DFT results

amorphous HfO2 between TaN(001) electrodes with 4.8 more O per nm², Ta atom (bonded to 5 N at 2.17 to 2.27 Å and 1 Ta at 2.85 Å; 2.1 Å from the defect's centre; 4.5 Å into the electrode from the electrode's other outer plane) at an N vacancy (4.4 Å into the electrode from the electrode's outer plane) in a stack
functional: LAK ΔSCF on r2SCAN geometries
remark: atoms' shifts narrowly missed their lab check; one small model of the interface; the stack has a lower, rebuilt form
difference of the Ta 4f binding energy from that of gaseous TaF5 (the solid's counted from the Fermi level, and the gas's from the vacuum level): -12.08 eV
core-level Ta 4f binding-energy shift (relative to the mean line inside the electrode without the defect): -0.30 eV